First-principles data

According to LAK on r2SCAN geometries, an O atom (bonded to 1 Ga and 3 Zn; 2.64 Å from the defect) at an O vacancy holding one H (charge -1; as H on metal; the missing O was bonded to 1 Ga and 3 Zn; nearest metals Zn at 1.3 Å, Ga at 1.7 Å, Zn at 2.0 Å, Zn at 2.1 Å and Zn at 3.2 Å) in Ga-Zn-O in the amorphous phase (Ga:Zn at. ratio 1:2) (remark: such values missed their lab check; a learned potential made the glass; it may ionize in a larger cell; metals trap two of the electrons, and in HSE06 such forms are almost never as stable as charge +1) has a ¹⁷O quadrupolar coupling constant C_Q of 2.29 MHz.

According to LAK on r2SCAN geometries, an O atom (bonded to 2 Ga and 1 Zn; 1.76 Å from the defect) at interstitial H (charge -1; as a hydroxyl; nearest metals Zn at 2.4 Å, Ga at 2.4 Å, Zn at 2.5 Å, Zn at 2.6 Å and Ga at 2.6 Å) in amorphous oxide with a metal composition of In:Ga:Zn = 1:3:6 (remark: such values missed their lab check; a learned potential made the glass; metals trap two of the electrons, and in HSE06 such forms are almost never as stable as charge +1; includes a lasting rearrangement of the glass) has a ¹⁷O quadrupolar coupling constant C_Q of 4.66 MHz.

At the LAK on r2SCAN geometries level, an O atom (neighbours In at 2.08 Å (which has 5 O), In at 2.13 Å (5 O), In at 2.15 Å (6 O), In at 2.46 Å (6 O); 3.92 Å from the defect) at interstitial H (charge -1; as H on metal; nearest metals In at 2.1 Å, In at 2.2 Å, In at 2.4 Å, In at 2.5 Å and In at 3.2 Å) in glassy In$_2$O$_3$ (remark: such values missed their lab check; a learned potential made the glass; usually not the lowest form at this charge; includes a lasting rearrangement of the glass) shows a ¹⁷O quadrupolar coupling constant C_Q of 2.90 MHz and an asymmetry η$_Q$ of the quadrupole coupling tensor of 0.58.

At the HSE06 on r2SCAN geometries level, an O atom (bonded to 4 Ga; 2.90 Å from the defect) at an O vacancy (charge +2; the missing O was bonded to 3 Ga; nearest metals Ga at 1.6 Å, Ga at 2.1 Å, Ga at 2.2 Å, Ga at 3.1 Å and Ga at 3.3 Å) in glassy Ga$_2$O$_3$ (remark: such values missed their lab check; a learned potential made the glass; includes a lasting rearrangement of the glass) shows a ¹⁷O quadrupolar coupling constant C_Q of 1.76 MHz.

According to LAK on r2SCAN geometries, an O atom (bonded to 3 Ga at 1.86 to 1.92 Å) in In-Ga-O in the amorphous phase (In:Ga at. ratio 1:2) (pristine structure from quench run 8) (remark: such values missed their lab check; a learned potential made the glass) has a ¹⁷O quadrupolar coupling constant C_Q of 5.63 MHz.

At the r2SCAN with semicore states level, an O atom (bonded to 2 In, 1 Ga and 1 Zn at 1.85 to 2.33 Å) in amorphous oxide with a metal composition of In:Ga:Zn = 1:2:1 (pristine structure from quench run 8) (remark: such values missed their lab check; a learned potential made the glass; the sign means little, as η is near 1) shows a ¹⁷O quadrupolar coupling constant C_Q of -2.05 MHz.

According to LAK on r2SCAN geometries, an O atom (bonded to 1 Ga and 3 Zn at 1.87 to 2.05 Å) in Ga-Zn-O in the amorphous phase (Ga:Zn at. ratio 2:1) (pristine structure from quench run 4) (remark: such values missed their lab check; a learned potential made the glass; the sign means little, as η is near 1) has a ¹⁷O quadrupolar coupling constant C_Q of 1.74 MHz.

According to DFT (r2SCAN), an O atom (bonded to 1 In and 2 Ga; 2.89 Å from the defect) at an O vacancy holding two H (charge 0; as two H on metals; the missing O was bonded to 1 In and 2 Ga; nearest metals Ga at 1.9 Å, Ga at 2.0 Å, In at 2.5 Å, In at 3.1 Å and In at 3.3 Å) in amorphous In-Ga oxide (In:Ga = 2:1) (remark: such values missed their lab check; a learned potential made the glass) has a ¹⁷O quadrupolar coupling constant C_Q of 5.12 MHz and an asymmetry η$_Q$ of the quadrupole coupling tensor of 0.68.

At the LAK on r2SCAN geometries level, an O atom (bonded to 2 In and 2 Zn; 3.78 Å from the defect) at interstitial H (charge -1; as a hydroxyl; nearest metals Zn at 2.2 Å, In at 2.5 Å, Zn at 2.5 Å, Zn at 2.6 Å and Zn at 2.7 Å) in amorphous In-Zn oxide (In:Zn = 1:2) (remark: such values missed their lab check; a learned potential made the glass; it may ionize in a larger cell; metals trap two of the electrons, and in HSE06 such forms are almost never as stable as charge +1; includes a lasting rearrangement of the glass; the sign means little, as η is near 1) shows a ¹⁷O quadrupolar coupling constant C_Q of 2.13 MHz.

According to r2SCAN with semicore states, an O atom (bonded to 3 In and 1 Zn at 1.93 to 2.55 Å) in amorphous oxide with a metal composition of In:Ga:Zn = 3:2:1 (pristine structure from quench run 6) (remark: such values missed their lab check; a learned potential made the glass) has a ¹⁷O quadrupolar coupling constant C_Q of 3.32 MHz.

According to LAK on r2SCAN geometries, an O atom (bonded to 1 In and 2 Ga at 1.86 to 2.17 Å) in amorphous oxide with a metal composition of In:Ga:Zn = 2:3:1 (pristine structure from quench run 6) (remark: such values missed their lab check; a learned potential made the glass; the sign means little, as η is near 1) has a ¹⁷O quadrupolar coupling constant C_Q of 5.21 MHz.

According to LAK on r2SCAN geometries, an O atom (bonded to 3 In at 2.05 to 2.15 Å) in In-Zn-O in the amorphous phase (In:Zn at. ratio 5:1) (pristine structure from quench run 6) (remark: such values missed their lab check; a learned potential made the glass) has a ¹⁷O quadrupolar coupling constant C_Q of 3.90 MHz.

At the HSE06 on r2SCAN geometries level, an O atom (bonded to 3 Ga; 2.95 Å from the defect) at an O vacancy with one H 2.6 Å away (charge -1; as H on metal; the missing O was bonded to 1 In and 2 Ga; the metals nearest to the vacant site are Ga at 1.4 Å, In at 1.9 Å, Ga at 2.1 Å, Zn at 3.1 Å and Ga at 3.4 Å) in amorphous oxide with a metal composition of In:Ga:Zn = 1:4:1 (remark: such values missed their lab check; a learned potential made the glass; metals trap two of the electrons, and in HSE06 such forms are almost never as stable as charge +1) shows a ¹⁷O quadrupolar coupling constant C_Q of 6.31 MHz.

According to HSE06 on r2SCAN geometries, an O atom (bonded to 1 In, 1 Ga and 2 Zn; 3.11 Å from the defect) at interstitial H (charge -1; as H on metal; nearest metals Zn at 1.6 Å, Zn at 1.7 Å, In at 2.9 Å, In at 2.9 Å and Zn at 3.0 Å) in amorphous oxide with a metal composition of In:Ga:Zn = 1:1:4 (remark: such values missed their lab check; a learned potential made the glass; usually not the lowest form at this charge) has a ¹⁷O quadrupolar coupling constant C_Q of 2.31 MHz.

According to LAK on r2SCAN geometries, an O atom (bonded to 2 In and 1 Ga; 3.29 Å from the defect) at an O vacancy (charge 0; the missing O was bonded to 3 In; nearest metals In at 1.5 Å, In at 2.3 Å, In at 2.8 Å, In at 3.8 Å and In at 3.9 Å) in amorphous In-Ga-Zn oxide (In:Ga:Zn = 4:1:1) (remark: such values missed their lab check; a learned potential made the glass; includes a lasting rearrangement of the glass) has a ¹⁷O quadrupolar coupling constant C_Q of 5.11 MHz.

According to HSE06 on r2SCAN geometries, an O atom (bonded to 2 In and 2 Zn; 3.26 Å from the defect) at an O vacancy holding one H (charge -1; as H on metal; the missing O was bonded to 1 In and 3 Zn; nearest metals Zn at 1.7 Å, Zn at 1.9 Å, In at 2.1 Å, Zn at 2.6 Å and Zn at 2.9 Å) in amorphous In-Zn oxide (In:Zn = 1:5) (remark: such values missed their lab check; a learned potential made the glass; it may ionize in a larger cell; metals trap two of the electrons, and in HSE06 such forms are almost never as stable as charge +1) has a ¹⁷O quadrupolar coupling constant C_Q of 2.98 MHz.

At the HSE06 on r2SCAN geometries level, an O atom (bonded to 1 In and 2 Ga; 3.96 Å from the defect) at an O vacancy holding one H (charge -1; as H on metal; the missing O was bonded to 1 In and 2 Ga; nearest metals Ga at 1.7 Å, In at 1.9 Å, Ga at 2.1 Å, Ga at 3.1 Å and Ga at 3.6 Å) in In-Ga-O in the amorphous phase (In:Ga at. ratio 1:5) (remark: such values missed their lab check; a learned potential made the glass; metals trap two of the electrons, and in HSE06 such forms are almost never as stable as charge +1) shows a ¹⁷O quadrupolar coupling constant C_Q of 4.70 MHz.

At the LAK on r2SCAN geometries level, an O atom (bonded to 4 In; 2.60 Å from the defect) at an O vacancy with one H 3.2 Å away (charge -1; as H on metal; the missing O was bonded to 4 In; the metals nearest to the vacant site are In at 1.8 Å, In at 1.8 Å, In at 2.4 Å, In at 3.8 Å and In at 3.8 Å) in In-Ga-O in the amorphous phase (In:Ga at. ratio 3:1) (remark: such values missed their lab check; a learned potential made the glass; metals trap two of the electrons, and in HSE06 such forms are almost never as stable as charge +1) shows a ¹⁷O quadrupolar coupling constant C_Q of -1.49 MHz.

According to DFT (r2SCAN), an O atom (bonded to 4 Zn; 3.35 Å from the defect) at interstitial H (charge +1; as a hydroxyl; nearest metals Ga at 2.4 Å, In at 2.5 Å, Zn at 2.6 Å, Zn at 2.7 Å and In at 3.2 Å) in amorphous In-Ga-Zn oxide (In:Ga:Zn = 2:1:3) (remark: such values missed their lab check; a learned potential made the glass; includes a lasting rearrangement of the glass) has a ¹⁷O quadrupolar coupling constant C_Q of 1.54 MHz and an asymmetry η$_Q$ of the quadrupole coupling tensor of 0.55.

At the DFT (r2SCAN) level, an O atom (bonded to 1 In and 3 Zn; 2.88 Å from the defect) at an O vacancy (charge +2; the missing O was bonded to 1 In and 3 Zn; nearest metals Zn at 2.3 Å, In at 2.3 Å, Zn at 2.6 Å, Zn at 2.7 Å and Zn at 2.7 Å) in In-Zn-O in the amorphous phase (In:Zn at. ratio 1:3) (remark: such values missed their lab check; a learned potential made the glass) shows a ¹⁷O quadrupolar coupling constant C_Q of 1.80 MHz and an asymmetry η$_Q$ of the quadrupole coupling tensor of 0.83.

At the DFT (r2SCAN) level, an O atom (bonded to 2 Ga and 1 Zn; 3.21 Å from the defect) at an O vacancy with one H 3.9 Å away (charge -1; as H on metal; the missing O was bonded to 3 Ga; the metals nearest to the vacant site are Ga at 1.3 Å, Ga at 1.5 Å, Zn at 1.8 Å, Zn at 3.2 Å and Zn at 3.3 Å) in Ga-Zn-O in the amorphous phase (Ga:Zn at. ratio 1:1) (remark: such values missed their lab check; a learned potential made the glass; metals trap two of the electrons) shows a ¹⁷O quadrupolar coupling constant C_Q of 5.77 MHz and an asymmetry η$_Q$ of the quadrupole coupling tensor of 0.52.

At the LAK on r2SCAN geometries level, an O atom (bonded to 4 In at 2.14 to 2.21 Å) in amorphous oxide with a metal composition of In:Ga:Zn = 5:1:3 (pristine structure from quench run 5) (remark: such values missed their lab check; a learned potential made the glass) shows a ¹⁷O quadrupolar coupling constant C_Q of 2.35 MHz.

According to HSE06 on r2SCAN geometries, an O atom (bonded to 3 In and 1 Zn; 3.16 Å from the defect) at an O vacancy holding one H (charge +1; as H on metal; the missing O was bonded to 2 In and 1 Zn; nearest metals In at 2.0 Å, Zn at 2.1 Å, In at 2.1 Å, Zn at 2.9 Å and Ga at 3.6 Å) in amorphous oxide with a metal composition of In:Ga:Zn = 2:1:2 (remark: such values missed their lab check; a learned potential made the glass) has a ¹⁷O quadrupolar coupling constant C_Q of 2.38 MHz.

According to HSE06 on r2SCAN geometries, an O atom (bonded to 2 In and 1 Ga; 3.40 Å from the defect) at an O vacancy (charge +2; the missing O was bonded to 1 In and 2 Ga; nearest metals Ga at 1.8 Å, In at 1.9 Å, Ga at 2.9 Å, Ga at 3.2 Å and In at 3.7 Å) in amorphous In-Ga oxide (In:Ga = 1:1) (remark: such values missed their lab check; a learned potential made the glass) has a ¹⁷O quadrupolar coupling constant C_Q of 5.12 MHz.